Computed values

compound	symmetry	system	functional	remark	result
IGZO	P2/m	substitutional hafnium impurity at the indium site neighboring a gallium-site vacancy (HfIn–VGa), cation-ordered model, 6-fold O-coordinated In site, mean neighbour distance 2.19 Å, spin moment 1 μB at charge +1 and 2 μB at charge 0, higher-energy local minimum at charge +1	DD-r2SCAN	may be a broken-symmetry spin state; one charge is never the lowest (negative U); such values missed their lab check	relaxation energy in charge state +1, from the equilibrium geometry of charge state 0 0.98 eV; SHR in charge state +1, from the geometry of charge state 0 31; 1D effective phonon energy ħΩ, charge +1, +1/0 CCD 27 meV; relaxation energy in charge state 0, from the equilibrium geometry of charge state +1 1.26 eV; SHR in charge state 0, from the geometry of charge state +1 37; 1D effective phonon energy ħΩ, charge 0, +1/0 CCD 30 meV
amorphous In-Zn oxide (In:Zn = 5:1)	-	O atom (bonded to 4 In; 2.55 Å from the defect) at an O vacancy holding two H (charge 0; as two H on metals; the missing O was bonded to 2 In and 1 Zn; nearest metals Zn at 1.9 Å, In at 2.2 Å, In at 2.4 Å, Zn at 3.2 Å and In at 3.4 Å)	r²SCAN	such values missed their lab check; a learned potential made the glass; the structure isn't a minimum in HSE06	¹⁷O quadrupole coupling constant (C_Q) -3.45 MHz; asymmetry ηQ of the quadrupole coupling tensor 0.82
F on O's site in amorphous In-Ga-Zn oxide (In:Ga:Zn = 2:3:1)	-	at an O site originally bonded to Ga at 1.86 Å, Ga at 2.06 Å, In at 2.20 Å, In at 2.23 Å	r²SCAN	a learned potential made the glass; not checked against measurements; one site in one model	Fermi level, counted upwards from the conduction band minimum, at which the ion takes two electrons and parts into a neutral O vacancy and a distant ion (charge +1) 0.46 eV
amorphous oxide of In and Ga in the atomic ratio 1:2	-	In atom (with a share of the trapped electrons; neighbours O at 2.14, 2.18, 2.25 and 2.31 Å; nearest metal Ga at 2.71 Å; 1.82 Å from the defect) at an O vacancy (charge 0; the missing O was bonded to 1 In and 2 Ga; nearest metals Ga at 1.7 Å, In at 1.8 Å, Ga at 2.4 Å, Ga at 3.4 Å and Ga at 3.4 Å)	r²SCAN	a learned potential made the glass; it may ionize in a larger cell	gain ΔNs in sphere-integrated s-state occupation, referenced to the same atom in the defect-free system 0.18
CCCHCC(ads) → CCHCC(ads) + C(ads) on the mixed Al/Cu-terminated θ-CuAl₂(101) surface	-	-	RPBE//rev-vdW-DF2	the saddle has no imaginary mode on a rigid slab; the barrier may be too low, as DFT didn't follow the whole path	intrinsic activation energy of the surface step, from the adsorbed reactant 1.71 eV
perovskite SrZrO3 with 2 N for O and 1 O vacancy in 8 formula units	-	lowest arrangement found, stress-free, space group P1	DD-PBE0 on r2SCAN+rVV10 geometries	not checked against measurements	theoretical Eg 4.03 eV
gaseous SiMeBr	-	name: bromo(methyl)silicon	binary-encounter-Bethe (BEB) theory on G0W0 levels//ωB97X-D3(BJ)	not checked against measurements	total cross section for ionization by electron impact at 10 eV 0.233 Å²; total cross section for ionization by electron impact at 12 eV 0.970 Å²; total cross section for ionization by electron impact at 15 eV 2.69 Å²; total cross section for ionization by electron impact at 20 eV 5.59 Å²; total cross section for ionization by electron impact at 30 eV 9.08 Å²; total cross section for ionization by electron impact at 50 eV 11.3 Å²
sphalerite-type cadmium telluride	-	substitutional tantalum impurity at the cadmium site (TaCd), total magnetization (μB): 0 for q = +3, 1 for q = +2	r²SCAN	this method missed its lab check	(3+/2+) charge transition level above the VBM 0.07 eV; (3+/2+) charge transition level below the CBM 1.10 eV
Σ7 (321)[-111] symmetric tilt grain boundary in bcc W	-	tensile loading along the GB normal, 0 K, lateral cell constrained, 60 sites, minimum in-plane width 5.5 Å, GBs 13 Å apart, E_cut = 520 eV, strain referred to the clean bicrystal length	r²SCAN	not fully relaxed	largest void radius at 18% strain (measured to the nearest nucleus) 3.2 angstrom; maximum transverse slip between neighbouring atoms at 18% strain 2.3 angstrom
the aqueous cleavage of the Si-N bond of Si(NHSiH3)(OH)2-NHSiH3 (a cluster model of silicon nitride) by two HF	-	3 further explicit waters, etchant at 1 mol/L, its parts already together, associative path	ωB97M-V/SMD//B3LYP-D4	this method missed its lab check; ωB97M-V's Si-N barriers are far below those from measured etch rates	effective activation Gibbs energy at 25 °C (maximum rise above the lowest preceding minimum, reactants included) 43.5 kJ mol⁻¹; decadic logarithm of the Eyring–Polanyi rate per bond in s⁻¹ at 25 °C with the pre-formed etchant complex at 1 mol dm⁻³ 5.2
monoclinic zirconia	P2₁/c	substitutional molybdenum impurity at the zirconium site (MoZr), charge 0, spin 1, about C1 symmetry, nucleus: Mo with 7 O at 2.02 to 2.21 Å, part of the defect and with the most spin	DD-PBE0 on HSE06 geometries	not checked against measurements	quadrupole coupling constant e²qQ/h of ⁹⁵Mo -4.09 MHz
amorphous In-Zn oxide (In:Zn = 1:1)	-	O atom (bonded to 1 In and 2 Zn; 2.02 Å from the defect) at interstitial H (charge -1; as a hydroxyl; nearest metals Zn at 2.4 Å, Zn at 2.5 Å, Zn at 2.6 Å, Zn at 2.8 Å and In at 3.3 Å)	HSE06 on r2SCAN geometries	such values missed their lab check; a learned potential made the glass; it may ionize in a larger cell; metals trap two of the electrons, and in HSE06 such forms are almost never as stable as charge +1	¹⁷O quadrupole coupling constant (C_Q) 4.14 MHz